DFT results

BEEF-vdW run on La2RuIrP2O2 (space group P-4m2, No. 115), Ru_Ir× defect, pure-element reservoirs, 32-atom supercell (remark: doubtful: it includes the strain energy of another functional's geometry) finished: formation energy = -0.2 eV
HSE run on indium gallium aluminum nitride (In2Ga3AlN6) (space group R3, No. 146), P_N defect (site 4 of 4), substitution level 1/12 finished: calculated max. energy gap near EF = 2.078 eV, calculated ε(lowest unoccupied) − ε(highest occupied) = 2.078 eV
PET-MAD-S 1.6 (machine-learned potential) run on barium scandium gold selenide (BaScAuSe3) (space group P2_1/m, No. 11) finished: formation enthalpy = -1.6 eV per atom
GGA-PBEsol run on lithium beryllium arsenide (LiBeAs) (space group P6_3mc, No. 186) finished: electron band mass = 0.42 m_0